Calculated properties

* reaction Ru(acac)2(CO)2* → Ru(acac)(CO)2* + acac* on Ru(10-15), acac: acetylacetonate: RPBE//rev-vdW-DF2 (remark: DFT didn't follow the whole path) energy of the transition state relative to the gas-phase reactant 0.25 eV
* reaction Mo(N(CH3)2)4* → Mo(N(CH3)2)3* + N(CH3)2* on Mo(110) precovered with 9.1 NH per nm², supercell area of 1.75 nm²: RPBE//rev-vdW-DF2 (remark: the barrier may be too high, as the path starts above the reactants' lowest state; the layer rearranges into a higher form than its reference, and a lower one may exist) energy of the transition state relative to the gas-phase reactant 3.62 eV, energy of the transition state less that on the clean surface, both relative to the gas 4.14 eV
* reaction Ir(EtCp)(chd)* → Ir(cyclo[C(CHCH3)CHCHCHCH])(chd)* + H* on Ir(111) precovered with 1.2 (EtCp) per nm², 1.61 nm² cell, chd: 1,3-cyclohexadiene: optB88-vdW//rev-vdW-DF2 (remark: the same calculation in rev-vdW-DF2 missed its lab check on clean surfaces' barriers; any barrier to entering the layer is left out) energy of the transition state relative to the gas-phase reactant -0.37 eV
* O loss from MoO2Cl2* to give MoOCl2* and O* on the Si-terminated (112) facet of tetragonal-phase MoSi2 already covered by 7.3 O adatoms per nm², supercell area of 1.24 nm²: r2SCAN+rVV10//rev-vdW-DF2 (remark: the same calculation in rev-vdW-DF2 missed its lab check on clean surfaces' barriers; the layer has a lower arrangement that the search missed; the surface itself rearranges; may include a further rebuilding of the surface; only an estimate, as no saddle converged) energy of the transition state relative to the gas-phase reactant -3.70 eV
* the reaction Al(CH3CH(CH2)CH3)2(acac)* → Al(CH3CH(CH2)CH3)(acac)* + CH3CH(CH2)CH3* on Al/Ni-terminated NiAl(110), acac: acetylacetonate: RPBE//rev-vdW-DF2 energy of the transition state relative to the gas-phase reactant 2.04 eV
* the reaction Si2H6* → 2 SiH3* on Rh(111) precovered with 4.0 Cl per nm², 1.01 nm² cell: RPBE//rev-vdW-DF2 (remark: the path may rise further; any barrier to entering the layer is left out; only an estimate, as no saddle converged; further bonds break past the saddle) energy of the transition state relative to the gas-phase reactant 0.40 eV
* reaction AlH2(acac)* → AlH(acac)* + H* on Al/Ir-terminated IrAl(110), acac: acetylacetonate: optB88-vdW//rev-vdW-DF2 (remark: the same calculation in rev-vdW-DF2 missed its lab check) energy of the transition state relative to the gas-phase reactant -3.35 eV
* the reaction Cu(acac)2* → Cu(CH3C(O)CHC(CH2)O)(acac)* + H* on Al-terminated θ-CuAl2(001) precovered with 1.6 acac per nm², 1.83 nm² cell, acac: acetylacetonate: rev-vdW-DF2 (remark: this method missed its lab check on clean surfaces' barriers; the surface itself rearranges; the layer rearranges into a higher form than its reference, and a lower one may exist) energy of the transition state relative to the gas-phase reactant -3.03 eV, energy of the transition state less that on the clean surface, both relative to the gas 0.48 eV
* reaction SiH3Cl* → SiH3* + Cl* on Si-terminated C54-TiSi2(111) precovered with 10.3 Cl per nm², supercell area of 1.36 nm²: optB88-vdW//rev-vdW-DF2 (remark: the same calculation in rev-vdW-DF2 missed its lab check on clean surfaces' barriers; the layer has a lower arrangement that the search missed; the barrier may be too high, as the path starts above the reactants' lowest state; the surface itself rearranges; counts from the reactant's rearranged layer; the top may be too high, as its layer is in a higher form than the reactant's; may include a further rebuilding of the surface) energy of the transition state relative to the gas-phase reactant 2.12 eV
* dissociation of SiI3OC(CH3)(CHC(CH3)(O))* into acac* and SiI3* on Si-terminated IrSi(011) (b < a < c setting), acac: acetylacetonate: rev-vdW-DF2 (remark: this method missed its lab check; only an estimate, as no saddle converged; further bonds break past the saddle) energy of the transition state relative to the gas-phase reactant -1.74 eV